{"formula": "an O vacancy with 2 N in place of 2 O beside it near the interface of amorphous Al2O3 on amorphous SiO2", "case": "0.6 Å into the amorphous Al2O3 from interface 1", "xc": "HISS", "remark": "one site in one model; shallow levels aren't counted; involves a charge at which two N have bonded as N2 or its anion; the defect moves or rebonds away from this site; includes a wider rearrangement of the stack", "stable charge state at the VBM of amorphous Al2O3 [e]": 3, "stable charge state at the CBM of amorphous Al2O3 [e]": -2}